First-principles data

compound  symmetry  system  theory  Sn magnetic moment [μ_B]
Co  Fm3̄m, #225  tin impurity atom on the (111) facet, unreconstructed stepped (332) slab, type-B close-packed step edge with a triangular microfacet, terraces 11.3 Å across, terrace-adsorbed Sn in the fcc hollow position, 7.3 Å of step per adatom  r2SCAN+rVV10 on rescaled PBEsol geometries  0.2